We ran r²SCAN+rVV10 on MoCl5 adsorbed on a full inhibitor layer of diethyl disulfide (bound by Et2S2 → 2 C2H5S*; 2.8 per nm²) on bare TiN(100) surface (surface cell area 1.78 nm²) (remark: its electronic state is in doubt; the adsorbed precursor is ionized, so this holds only at about one per cell) and found that its shortest distance from the molecule's Cl to an inhibitor's S is 3.41 angstrom, its precursor Mo height relative to the top of the undisturbed layer (highest heavy atom) is 2.0 angstrom and its net Bader charge on the adsorbed molecule is -0.77 e.